Calculated properties

## Ba4CuAuBi2 [P4/mmm]
PBEsol results
elastic constant C44: 13.89 GPa
Poisson's ratio (Hill average): 0.290
longitudinal speed of sound in a polycrystal: 2.717 km/s
transverse speed of sound in a polycrystal: 1.477 km/s
elastic Debye temperature: 150.4 K

## In4AlN4As [R3m]
MACE-MPA-0 (machine-learned potential) results
elastic constant C44: 21.08 GPa
Poisson's ratio (Hill average): 0.373
Vickers hardness (empirical estimate): 4.011 GPa
longitudinal speed of sound in a polycrystal: 4.650 km/s
transverse speed of sound in a polycrystal: 2.091 km/s
elastic Debye temperature: 273.8 K

## Ca2CdO3 [P-3m1], on the lattice of Ca2MgO3
MACE-MPA-0 (machine-learned potential) results
elastic constant C44: 83.22 GPa
Poisson's ratio (Hill average): 0.304
longitudinal speed of sound in a polycrystal: 7.297 km/s
transverse speed of sound in a polycrystal: 3.871 km/s
elastic Debye temperature: 553.9 K

## Au4Cu3In [I4/mmm]
PET-OMAD-S (machine-learned potential) results
elastic constant C44: 47.59 GPa
Poisson's ratio (Hill average): 0.426
longitudinal speed of sound in a polycrystal: 3.372 km/s
transverse speed of sound in a polycrystal: 1.211 km/s
elastic Debye temperature: 164.9 K

## YRh2AlGe [P4/nmm]
SevenNet-0 (machine-learned potential) results
elastic constant C44: 17.28 GPa
Poisson's ratio (Hill average): 0.436
longitudinal speed of sound in a polycrystal: 4.582 km/s
transverse speed of sound in a polycrystal: 1.545 km/s
elastic Debye temperature: 200.1 K

## MgCdRh8Zn4Sn2 [I4/mmm], constrained to the MgCdRh8Zn4Ge2 lattice
SevenNet-l3i5 (machine-learned potential) results
elastic constant C44: 83.29 GPa
Poisson's ratio (Hill average): 0.402
longitudinal speed of sound in a polycrystal: 5.186 km/s
transverse speed of sound in a polycrystal: 2.101 km/s
elastic Debye temperature: 291.5 K

## Fe3Co4Ni5 [P4/mmm]
EAM (force field) results
elastic constant C44: 108.1 GPa
Poisson's ratio (Hill average): 0.330
longitudinal speed of sound in a polycrystal: 5.296 km/s
transverse speed of sound in a polycrystal: 2.667 km/s
elastic Debye temperature: 398.4 K

## HgCd4Te5 [R3m]
Stillinger-Weber (force field) results
elastic constant C44: 16.98 GPa
Poisson's ratio (Hill average): 0.308
longitudinal speed of sound in a polycrystal: 3.272 km/s
transverse speed of sound in a polycrystal: 1.724 km/s
elastic Debye temperature: 177.2 K

## NdBiSbO4Br [I4/mmm]
MACE-MPA-0 (machine-learned potential) results
elastic constant C44: 10.86 GPa
Poisson's ratio (Hill average): 0.336

## CuInSn [F-43m]
r2SCAN results
elastic constant C44: 24.81 GPa
Poisson's ratio (Hill average): 0.337
longitudinal speed of sound in a polycrystal: 3.765 km/s
transverse speed of sound in a polycrystal: 1.869 km/s
elastic Debye temperature: 225.2 K

## B2Al3NP4 [R3m]
PET-MAD-S 1.6 (machine-learned potential) results
elastic constant C44: 75.57 GPa
Poisson's ratio (Hill average): 0.217
Vickers hardness (empirical estimate): 12.40 GPa
longitudinal speed of sound in a polycrystal: 9.108 km/s
transverse speed of sound in a polycrystal: 5.474 km/s
elastic Debye temperature: 738.1 K

## GaAl3P3As [R3m], constrained to the GaAl3P3Sb lattice
MACE-MPA-0 (machine-learned potential) results
elastic constant C44: 38.29 GPa
Poisson's ratio (Hill average): 0.247
longitudinal speed of sound in a polycrystal: 6.622 km/s
transverse speed of sound in a polycrystal: 3.838 km/s
elastic Debye temperature: 448.0 K

## RbScHf2O6 [P4/mmm]
MACE-MPA-0 (machine-learned potential) results
elastic constant C44: 43.26 GPa
Poisson's ratio (Hill average): 0.271
longitudinal speed of sound in a polycrystal: 5.972 km/s
transverse speed of sound in a polycrystal: 3.349 km/s
elastic Debye temperature: 447.9 K

## TiFeCoIn [F-43m]
r2SCAN results
elastic constant C44: 110.2 GPa
Poisson's ratio (Hill average): 0.263
longitudinal speed of sound in a polycrystal: 6.205 km/s
transverse speed of sound in a polycrystal: 3.518 km/s
elastic Debye temperature: 488.2 K

## Ta4V2FeCo [P4/mmm]
SevenNet-0 (machine-learned potential) results
elastic constant C44: 45.06 GPa
Poisson's ratio (Hill average): 0.404
longitudinal speed of sound in a polycrystal: 4.844 km/s
transverse speed of sound in a polycrystal: 1.946 km/s
elastic Debye temperature: 266.3 K

## CoAs2O6 [P-31m]
SevenNet-l3i5 (machine-learned potential) results
elastic constant C44: 41.63 GPa
Poisson's ratio (Hill average): 0.309
longitudinal speed of sound in a polycrystal: 6.419 km/s
transverse speed of sound in a polycrystal: 3.372 km/s
elastic Debye temperature: 515.6 K